r²SCAN predicts that CoPTe (space group Pca21) has a mean Bader effective charge QB of Co of 0.22 e, a mean Bader effective charge QB of P of -0.27 e and a mean Bader effective charge QB of Te of 0.04 e.
r²SCAN gives LiPbYS₃ (space group C2/m) a mean Bader effective charge QB of Li of 0.90 e, a mean Bader effective charge QB of Pb of 1.14 e, a mean Bader effective charge QB of Y of 2.02 e and a mean Bader effective charge QB of S of -1.35 e.